Calculated properties

Within DFT (r2SCAN), an O atom (bonded to 3 Ga and 1 Zn; 2.72 Å from the defect) at an O vacancy holding one H (charge -1; as H on metal; the missing O was bonded to 3 Ga; nearest metals Ga at 1.6 Å, Ga at 1.7 Å, Ga at 2.2 Å, Ga at 3.2 Å and Ga at 3.3 Å) in a-Ga-Zn-O (cation ratio Ga:Zn = 5:1) (remark: such values missed their lab check; a learned potential made the glass; metals trap two of the electrons) is found to have a ¹⁷O quadrupolar coupling constant C_Q of 3.52 MHz and an EFG asymmetry parameter η of 0.70.
An O atom (of a hydroxyl; neighbours Ga at 1.89 Å (which has 4 O), Ga at 1.97 Å (5 O); H at 0.984 Å; 0.98 Å from the defect) at interstitial H (charge +1; as a hydroxyl; nearest metals Ga at 2.3 Å, Ga at 2.4 Å, In at 2.8 Å, Ga at 2.9 Å and In at 3.0 Å) in amorphous phase of In-Ga-Zn-O with 1:2:1 cation stoichiometry was studied in DFT (r2SCAN) (remark: such values missed their lab check; a learned potential made the glass; includes a lasting rearrangement of the glass), where its ¹⁷O quadrupolar coupling constant C_Q equals 7.89 MHz and its EFG asymmetry parameter η equals 0.32.
Within DFT (r2SCAN), an O atom (bonded to 1 Ga and 2 Zn; 3.03 Å from the defect) at interstitial H (charge -1; as H on metal; nearest metals Ga at 1.6 Å, Ga at 2.4 Å, Zn at 3.0 Å, Zn at 3.2 Å and Zn at 3.3 Å) in a-Ga-Zn-O (cation ratio Ga:Zn = 1:2) (remark: such values missed their lab check; a learned potential made the glass; usually not the lowest form at this charge; includes a lasting rearrangement of the glass) is found to have a ¹⁷O quadrupolar coupling constant C_Q of 4.55 MHz and an EFG asymmetry parameter η of 0.81.
An O atom (bonded to 3 In and 1 Zn; 2.70 Å from the defect) at an O vacancy holding one H (charge +1; as H on metal; the missing O was bonded to 3 In; nearest metals In at 2.1 Å, In at 2.2 Å, In at 2.2 Å, In at 3.0 Å and In at 3.5 Å) in amorphous In-Ga-Zn oxide (In:Ga:Zn = 4:1:1) was studied in LAK on r2SCAN geometries (remark: such values missed their lab check; a learned potential made the glass), where its ¹⁷O quadrupolar coupling constant C_Q equals -1.17 MHz.
Within HSE06 on r2SCAN geometries, an O atom (bonded to 2 In and 1 Ga; 2.96 Å from the defect) at interstitial H (charge -1; as H on metal; nearest metals Ga at 1.7 Å, In at 2.3 Å, Ga at 2.9 Å, Ga at 3.2 Å and In at 3.3 Å) in a-In-Ga-O (cation ratio In:Ga = 3:1) (remark: such values missed their lab check; a learned potential made the glass; usually not the lowest form at this charge) is found to have a ¹⁷O quadrupolar coupling constant C_Q of 5.16 MHz.
An O atom (bonded to 1 In, 2 Ga and 1 Zn; 2.72 Å from the defect) at an O vacancy holding one H (charge +1; as H on metal; the missing O was bonded to 3 Ga and 1 Zn; nearest metals Ga at 1.8 Å, Ga at 2.0 Å, Ga at 2.4 Å, Zn at 2.6 Å and Ga at 3.6 Å) in amorphous In-Ga-Zn oxide (In:Ga:Zn = 1:4:1) was studied in LAK on r2SCAN geometries (remark: such values missed their lab check; a learned potential made the glass), where its ¹⁷O quadrupolar coupling constant C_Q equals -1.99 MHz.
Within HSE06 on r2SCAN geometries, an O atom (bonded to 1 Ga and 3 Zn; 2.81 Å from the defect) at an O vacancy with one H 2.4 Å away (charge -1; as H on metal; the missing O was bonded to 4 Zn; the metals nearest to the vacant site are Zn at 1.6 Å, Zn at 1.6 Å, Zn at 1.8 Å, Zn at 2.3 Å and Zn at 3.2 Å) in a-Ga-Zn-O (cation ratio Ga:Zn = 1:5) (remark: such values missed their lab check; a learned potential made the glass; the structure isn't a minimum in HSE06; it may ionize in a larger cell; metals trap two of the electrons, and in HSE06 such forms are almost never as stable as charge +1; the sign means little, as η is near 1) is found to have a ¹⁷O quadrupolar coupling constant C_Q of -3.28 MHz.
An O atom (bonded to 1 Ga and 2 Zn; to 2 Ga and 1 Zn without the defect; 3.07 Å from the defect) at an O vacancy (charge 0; the missing O was bonded to 2 Ga and 1 Zn; nearest metals Ga at 1.5 Å, Ga at 1.7 Å, Ga at 3.5 Å, Ga at 3.6 Å and Zn at 3.6 Å) in a-Ga-Zn-O (cation ratio Ga:Zn = 1:1) was studied in LAK on r2SCAN geometries (remark: such values missed their lab check; a learned potential made the glass; includes a lasting rearrangement of the glass), where its ¹⁷O quadrupolar coupling constant C_Q equals -3.37 MHz.
An O atom (bonded to 2 In and 1 Ga; 3.94 Å from the defect) at interstitial H (charge -1; as H on metal; nearest metals In at 1.9 Å, In at 1.9 Å, In at 2.8 Å, Ga at 3.0 Å and Ga at 3.1 Å) in amorphous In-Ga-Zn oxide (In:Ga:Zn = 2:3:1) was studied in LAK on r2SCAN geometries (remark: such values missed their lab check; a learned potential made the glass; usually not the lowest form at this charge; includes a lasting rearrangement of the glass), where its ¹⁷O quadrupolar coupling constant C_Q equals 3.38 MHz.
Within HSE06 on r2SCAN geometries, an O atom (bonded to 2 In and 2 Ga at 1.85 to 2.34 Å) in a-In-Ga-O (cation ratio In:Ga = 1:2) (quenched, defect-free, sample ID 6) (remark: such values missed their lab check; a learned potential made the glass) is found to have a ¹⁷O quadrupolar coupling constant C_Q of 3.20 MHz.
An O atom (bonded to 2 In and 2 Zn; 3.40 Å from the defect) at an O vacancy holding one H (charge -1; as H on metal; the missing O was bonded to 2 In, 1 Ga and 1 Zn; nearest metals Ga at 2.1 Å, In at 2.1 Å, Zn at 2.5 Å, In at 2.5 Å and In at 3.6 Å) in amorphous phase of In-Ga-Zn-O with 3:2:1 cation stoichiometry was studied in DFT (r2SCAN) (remark: such values missed their lab check; a learned potential made the glass; metals trap two of the electrons, and in HSE06 such forms are almost never as stable as charge +1; includes a lasting rearrangement of the glass), where its ¹⁷O quadrupolar coupling constant C_Q equals 2.03 MHz and its EFG asymmetry parameter η equals 0.09.
Within DFT (r2SCAN), an O atom (bonded to 3 In and 1 Zn at 1.89 to 2.48 Å) in a-In-Zn-O (cation ratio In:Zn = 1:1) (quenched, defect-free, sample ID 7) (remark: such values missed their lab check; a learned potential made the glass) is found to have a ¹⁷O quadrupolar coupling constant C_Q of 2.83 MHz and an EFG asymmetry parameter η of 0.86.
Within LAK on r2SCAN geometries, an O atom (bonded to 2 In and 1 Ga; 3.67 Å from the defect) at interstitial H (charge -1; as a hydroxyl; nearest metals Ga at 2.6 Å, Ga at 2.7 Å, In at 2.9 Å, Ga at 3.0 Å and Ga at 3.4 Å) in InGaZnO4 in the amorphous phase (remark: such values missed their lab check; a learned potential made the glass; metals trap two of the electrons, and in HSE06 such forms are almost never as stable as charge +1; includes a lasting rearrangement of the glass) is found to have a ¹⁷O quadrupolar coupling constant C_Q of 4.68 MHz.
Within HSE06 on r2SCAN geometries, an O atom (bonded to 3 Ga at 1.81 to 1.98 Å) in a-In-Ga-O (cation ratio In:Ga = 1:5) (quenched, defect-free, sample ID 7) (remark: such values missed their lab check; a learned potential made the glass) is found to have a ¹⁷O quadrupolar coupling constant C_Q of 6.11 MHz.
An O atom (bonded to 2 In and 1 Zn; 3.63 Å from the defect) at an O vacancy holding two H (charge 0; as two H on metals; the missing O was bonded to 3 In; nearest metals In at 2.0 Å, In at 2.3 Å, In at 2.5 Å, Zn at 2.9 Å and In at 3.4 Å) in a-In-Zn-O (cation ratio In:Zn = 5:1) was studied in LAK on r2SCAN geometries (remark: such values missed their lab check; a learned potential made the glass), where its ¹⁷O quadrupolar coupling constant C_Q equals 3.30 MHz.
Within HSE06 on r2SCAN geometries, an O atom (bonded to 3 Ga; 1.97 Å from the defect) at an O vacancy with one H 3.0 Å away (charge -1; as H on metal; the missing O was bonded to 3 Ga; the metals nearest to the vacant site are Ga at 1.0 Å, Ga at 1.8 Å, Ga at 2.5 Å, Ga at 3.0 Å and Ga at 3.2 Å) in Ga2O3 in the amorphous phase (remark: such values missed their lab check; a learned potential made the glass; metals trap two of the electrons; includes a lasting rearrangement of the glass) is found to have a ¹⁷O quadrupolar coupling constant C_Q of 3.71 MHz.